Calculated properties

When CdPtF6 [P-31c] is calculated with HSE06 (remark: doubtful: it includes the strain energy of another functional's geometry), the E_f is -1.82 eV per atom.